r2SCAN predicts that Y2Si3Ge3 in C2/m has a computed band gap of 0.00 eV.
GW (G0W0@PBEsol) predicts that Al2Br5ISn in P1 has a computed band gap of 3.72 eV.